DFT results

| Formula | Space group | System | Functional | Remark | Result |
|---|---|---|---|---|---|
| AsBaGeRh2 | I4mm, tetragonal | +3% biaxial strain in the (001) plane, other dimensions held | DFT-r2SCAN | - | mean distance to the nearest neighbour 2.674 Å; shortest distance from Ba to its first shell of neighbours 3.528 Å; longest distance from Ba to its first shell of neighbours 4.218 Å |
| Cs5ClI4 | Immm | - | DFT-PBEsol | - | electron effective mass 0.35 electron masses |
| C6HfSi5 | R3, rhombohedral | -1.5% biaxial strain in the (0001) plane | DFT-r2SCAN | - | lowest optical phonon at the zone centre (negative if imaginary) 133.3 cm⁻¹; mean electronic relative permittivity 7.850; long-wavelength refractive index (mean over directions) 2.802; birefringence (extraordinary less ordinary index) 0.087 |
| ordered Mg0.8Zn0.2S0.4Se0.6 | Imm2, orthorhombic | - | DFT-r2SCAN | - | static dielectric constant 7.0 |
| Ge5Si2C | P3m1 | -1.5% uniaxial strain along [11-20] | DFT-PBEsol | - | lowest optical phonon at the zone centre (negative if imaginary) 57.12 cm⁻¹ |
| Au4Ti | I4/m, tetragonal | -0.75% uniaxial strain along [100] | DFT-HSE06 | - | calculated band gap 0.00 eV |
| ordered In0.25Ga0.75As0.5Sb0.5 | R3m, rhombohedral | on the lattice of InAl3As2Sb2 | DFT-PBEsol | without LO-TO splitting | highest zone-center phonon 247 cm⁻¹ |
| Sr2Y | I4/mmm, tetragonal | - | DFT-PBEsol | doubtful: the average over energy may be far from the value at the Fermi level itself, and can even change the other way | density of states within about 0.2 eV of the Fermi level 1.944 states/eV per atom |
| Sc2Si | P6_3/mmc, hexagonal | - | DFT-PBEsol | without LO-TO splitting | highest zone-center phonon 328 cm⁻¹ |
| Al4As4BSb | I-4m2, tetragonal | +3% shear strain between [100] and [001] | DFT-HSE06 | - | mean distance to the nearest neighbour 2.389 Å; shortest distance from B to its first shell of neighbours 2.231 Å; longest distance from B to its first shell of neighbours 2.288 Å |
| ordered CuAl0.5In0.5W2O8 | C2, monoclinic | - | DFT-r2SCAN | - | electron effective mass 1.61 electron masses |
| KN4NaTiW | I-4, tetragonal | - | DFT-PBEsol | - | hole mass (harmonic mean over directions) 1.242 m_e; shear modulus (Hill average) 30.07 GPa; Young's modulus (Hill average) 77.13 GPa; elastic constant C11 119.4 GPa; elastic constant C12 31.80 GPa; elastic constant C13 41.87 GPa |